DFT results

Ba2NaO3 (space group Immm) | r²SCAN | cell parameter a: 3.671 Å | b lattice parameter: 4.343 Å | c-axis length: 13.95 Å | calculated density: 5.161 g/cm³ | avg. NN distance rNN: 2.359 Å | mean bond length at the Na site for 4-fold coordination: 2.259 Å
La3Y3Bi3Te2Se (space group Cm), at 2 GPa | r²SCAN (remark: without LO-TO splitting) | maximum zone-center phonon frequency (no LO-TO splitting): 165 cm-1
HgIn4Sb4S (space group R3m), +2% uniaxial strain along [1-100], other dimensions held | HSE12 | calculated minimum direct band gap: 0.373 eV | energy difference ΔE with respect to the unstrained lattice: 2.359 meV/atom | axial stress under uniaxial loading (tensile positive): 1.102 GPa
Zr3NbAg2 (space group P4/mmm) | MACE-MPA-0 (machine-learned potential) | volume per atom: 20.8 A^3/atom
Ca2ZnAl (space group Cmcm) | r²SCAN | calculated density: 2.883 g/cm³ | avg. NN distance rNN: 2.874 Å | cell parameter a: 9.197 Å | b lattice parameter: 7.612 Å | c-axis length: 5.678 Å | average nearest-neighbor distance at the 2-coordinate Zn site: 2.612 Å
NbPt2 (space group Fd-3m) | HSE06 | D(E) averaged from about 0.2 eV below to about 0.2 eV above EF: 1.042 states/eV per atom | polycrystalline shear modulus in the Voigt-Reuss-Hill approximation: 118.8 GPa | VRH Young's modulus: 310.4 GPa | elastic tensor component C11: 376.6 GPa | elastic tensor component C12: 213.5 GPa | elastic tensor component C44: 152.7 GPa
CsCl-type cobalt aluminide, +1% biaxial strain in the (111) plane | MS2 | D(E) averaged from about 0.2 eV below to about 0.2 eV above EF: 0.396 states/eV per atom | average vF: 2.668 10⁵ m/s | energy difference ΔE with respect to the unstrained lattice: 1.329 meV/atom | direction-averaged in-plane stress σip (positive for tension): 4.533 GPa
Mn6N (space group P-31m), +0.8% biaxial strain in the (0001) plane | SevenNet-l3i5 (machine-learned potential) | energy difference ΔE with respect to the unstrained lattice: 0.908 meV/atom | direction-averaged in-plane stress σip (positive for tension): 1.800 GPa
Cr3Si-type Nb3Si | MS-PBEl | calculated VBM–CBM gap: 0.00 eV; vs experimental value: band gap 0 eV (A15, a metal, no gap)
NaCuHgSiS4 (space group I-4) | HSE06 | conduction-band effective mass: 0.24 m₀
BaSbAs (space group Amm2), at 4.5 GPa | LDA (remark: doubtful) | D(E) averaged from about 0.2 eV below to about 0.2 eV above EF: 0.331 states/eV per atom
Cs2PtH6 (space group Fm-3m) | HSEsol | calculated minimum direct band gap: 4.807 eV
CaPdAl6 (space group P4/mmm) | MACE-MPA-0 (machine-learned potential) (remark: without LO-TO splitting) | maximum zone-center phonon frequency (no LO-TO splitting): 364 cm-1
PbMgSnS3 (space group Imm2) | mBEEF | reciprocal of the direction-averaged inverse hole effective mass: 0.319 m₀
LaRhPdAu (space group Pmmm) | PBEsol | lowest optical phonon frequency at Γ (imaginary shown as negative): 84.02 cm-1 | EPC constant λ: 0.202 | electronic mean free path at T = 300 K: 13.55 nm
ZrTi2Ni3Si3 (space group P3m1), +1.5% biaxial strain in the (0001) plane | WC | calculated VBM–CBM gap: 0.65 eV